{"compound": "Mg2Zn", "space_group": "Pnnm", "method": "DFT (r2SCAN)", "formation energy [eV/atom]": 0.00}
{"compound": "TaBiRb₂O₆", "space_group": "#225", "method": "hybrid DFT (HSE06)", "net magnetic moment [μB/atom]": 0.00}
{"compound": "Pt₂CoKO₆", "space_group": "#162", "method": "r²SCAN+U", "bulk modulus [GPa]": 67}
{"compound": "Mg₄CuO₅", "space_group": "#12", "method": "r²SCAN+U+rVV10", "volume [Å³/atom]": 9.3}
{"compound": "SnSm₃LiSe₃S₄", "space_group": "#173", "method": "DFT (r2SCAN)", "bulk modulus [GPa]": 60}
{"compound": "CaMg2Ga2P4", "space_group": "R-3m", "method": "DFT (r2SCAN)", "formation energy [eV/atom]": -0.68}
{"compound": "GaInCdGeN₄", "space_group": "#7", "method": "r²SCANh, of the electrons alone, at long wavelengths", "birefringence": 0.038, "refractive index": 2.421}
{"compound": "CuCd2GaS4", "space_group": "Cm", "method": "DFT (r2SCAN)", "lattice thermal conductivity in its best direction at 300 K by the Boltzmann equation in r2SCAN [W/(m K)]": 3.08}
{"compound": "AlZn₂CuTe₄", "space_group": "#82", "method": "DFT (r2SCAN)", "bulk modulus [GPa]": 53}
{"compound": "Ni7Pd", "space_group": "P4/mmm", "method": "phonons alone in PBEsol, with the spins held in order, at 300 K", "phonon-limited resistivity at 300 K [μΩ cm]": 2.17, "phonon-limited mean free path of electrons at 300 K [nm]": 60.7}
{"compound": "Ca₆K₂Si₄O₁₅", "space_group": "#13", "method": "DFT (r2SCAN)", "density [g/cm³]": 3.17, "energy above competing phases [meV/atom]": -5, "cohesive energy [eV/atom]": 5.95}
{"compound": "(210) PtTe₄ surface", "space_group": "#83", "method": "r²SCAN+rVV10", "work function [eV]": 4.66}
{"compound": "Zr13Tc2", "space_group": "I4/m", "method": "DFT (r2SCAN)", "ratio of the second-greatest to the greatest of the three principal plasma energies": 1, "share of sunlight that a flat surface absorbs [%]": 39, "transmittance of daylight through a film 10 nm thick [%]": 21, "plasmonic quality −ε1/ε2 at 633 nm": 0.00, "reflectance at 633 nm [%]": 54, "contrast of the reflectance between polarisations at 633 nm [points]": 2}
{"compound": "TiNbO4", "space_group": "C2/c", "method": "r²SCAN+U", "shear modulus [GPa]": 46, "Young's modulus [GPa]": 128}
{"compound": "TbB₃O₆", "space_group": "#29", "method": "DFT (r2SCAN)", "density [g/cm³]": 5.65, "energy above competing phases [meV/atom]": 39}
{"compound": "MoON", "space_group": "#59", "method": "DFT (r2SCAN)", "root-mean-square Fermi velocity [10⁵ m/s]": 4.84, "plasma frequency along a [eV]": 6.91, "plasma frequency along b [eV]": 2.43, "plasma frequency along c [eV]": 0.43}